Computed values

According to PET-MAD-S 1.6 (machine-learned potential), AlZnPdRh [P4mm] (+3% uniaxial strain along [110]) has a volume of 13.8 Å³/atom. According to PET-OMat-S (machine-learned potential), Sn6Au5Ni [R-3] has an energy of formation of -0.19 eV/atom. According to DFT (PBEsol), Al4V3 [Immm] has a density of states within about 0.2 eV of the Fermi level of 0.807 states/eV per atom. At the DFT (PBEsol) level, NbTaZr2Ge2 [Immm] (+1.5% biaxial strain in the (001) plane) shows a volume of 18.6 Å³/atom. At the DFT (PBEsol) level, MoV2N3 [R32] (on the lattice of Ta2MoN3) shows a lowest optical phonon at the zone centre (negative if imaginary) of 198.6 cm⁻¹. According to r2SCAN meta-GGA, BaSi2 [P4332] (+1.5% uniaxial strain along [001]) has a lowest optical phonon at the zone centre (negative if imaginary) of 57.41 cm⁻¹. At the DSH level, Ca4AsSe2Cl [I4/mmm] shows a calculated band gap of 2.83 eV. At the PET-MAD-S 1.6 (machine-learned potential) level, AlNaCs2Br3F3 [Fmm2] (remark: doubtful: the cell and its end members may not have kept one structure) shows an energy of mixing from Cs2NaAlF6 and Cs2NaAlBr6 in the Fm-3m structure of 39.90 meV/atom. At the PET-OMAD-S (machine-learned potential) level, MoGe [P4/nmm] shows a bulk modulus of 187 GPa. According to MS-PBEl, PdCuPO [P4/nmm] has a volume of 15.7 Å³/atom. According to DFT (PBEsol), NbSnK2O6 [Fm-3m] has a Poisson's ratio (Hill average) of 0.262, a longitudinal speed of sound in a polycrystal of 7.526 km/s, a transverse speed of sound in a polycrystal of 4.276 km/s and an elastic Debye temperature of 599.3 K. According to AM05, Pb2Ge3C [Imm2] (on the lattice of Sn2Ge3C) (remark: doubtful) has a density of states within about 0.2 eV of the Fermi level of 0.197 states/eV per atom.